Computed values

compound & case & functional & remark & calculated widest gap near the Fermi level [eV] & calculated gap between filled and empty levels [eV] \\
\hline
stannite SnZnAg2S4 & Se_Ag defect, 1 in 10 & r2SCAN & doubtful: the moment doesn't fit the electron count, so bands are partly filled on this k-mesh & 0.419 & 0.000 \\